RbMgBO3 (P213) was studied in HSE, where its calculated smallest valence-to-conduction band separation at the same k-point equals 6.34 eV.
Within HSE, LaSiTe3 (R-3, rhombohedral) is found to have a calculated smallest valence-to-conduction band separation at the same k-point of 1.93 eV, a D_calc of 4.65 g/cm3 and a formation energy with respect to competing phases of 67 meV per atom.
Sr2AgCu2V3O12 (I41/a) was studied in r2SCAN+U, where its calculated smallest valence-to-conduction band separation at the same k-point equals 1.47 eV.
Within HSE, KGaBiSb2As (Pnma, orthorhombic) is found to have a calculated smallest valence-to-conduction band separation at the same k-point of 0.85 eV.
Within HSE, Sr2Ru2O7 (Cmc2_1, orthorhombic) is found to have a calculated smallest valence-to-conduction band separation at the same k-point of 2.08 eV.
CuCdGe3As5 (Cc, monoclinic) was studied in HSE, where its calculated smallest valence-to-conduction band separation at the same k-point equals 0.23 eV.
PbSiF6 (R-3m, rhombohedral) was studied in HSE, where its calculated smallest valence-to-conduction band separation at the same k-point equals 7.95 eV and its calculated fundamental gap including spin–orbit effects equals 6.93 eV.
Ba2Y2O5 (C2/m, monoclinic) was studied in HSE, where its calculated smallest valence-to-conduction band separation at the same k-point equals 4.52 eV.